First-principles data

- TiV6Al2 (space group C2/m): r2SCAN meta-GGA N_3d(E<sub>F</sub>) of Ti in states/(eV·Ti atom) 0.36, N_3d(E<sub>F</sub>) of V in states/(eV·V atom) 0.62, N_3p(E<sub>F</sub>) of Al in states/(eV·Al atom) 0.15
- intermetallic TiTa<sub>5</sub>Nb<sub>6</sub> (space group No. 71): r2SCAN meta-GGA N_3d(E<sub>F</sub>) of Ti in states/(eV·Ti atom) 1.86, N_5d(E<sub>F</sub>) of Ta in states/(eV·Ta atom) 1.13, N_4d(E<sub>F</sub>) of Nb in states/(eV·Nb atom) 1.25